First-principles data

Calculations on the band of the antisymmetric N-C stretch of CH3 bonded to N (the higher in wavenumber of 2 such; one mode per cell) at the reacting site after the step O-H* + SiMe2(NMe2)2 → O-SiMe(NMe2)2* + CH4 on α-cristobalite SiO2(101) with a single-silanol density of 4.9 nm⁻² (cell area 1.6 nm²) with rev-vdW-DF2 (remark: such values missed their lab check in r2SCAN+rVV10; the product may have lower forms) yield a harmonic wavenumber of 1179 cm-1.